Computed values

compound & space group & case & functional & remark & result \\
\hline
InTe & Fm-3m & S substituting for Te, 1 in 16 & SevenNet-0 (machine-learned potential) & - & substitution energy E_sub -0.14 eV \\
Cs2RbNbOF5 & I4mm & Ta substituting for Nb, 1 in 4 & DFT (r2SCAN) & doubtful: a missing or small moment may come from starting with too little spin, or none & density of states within about 0.4 eV of the Fermi energy 0.280 states/eV per atom \\